Computed values

Compound & Space group & System & lab value & Functional & Remark & Result \\
\hline
trigonal LaYO3 & P3m1 & - & - & PBE & - & hole mass (harmonic mean over directions) 1.122 m_e \\
bcc V & - & under uniaxial strain of +1.5% in the [001] direction, other dimensions fixed & unstrained V (Im-3m): resistivity 19.7 μΩ cm (293 K) & r²SCAN & doubtful & resistivity at 300 K 31.8 μΩ cm \\